Calculated properties

NbHf2TiC2 [Pm, No. 6] was studied in r2SCAN meta-GGA, where its mean distance from the Hf site to its 3 nearest neighbours equals 2.263 Å.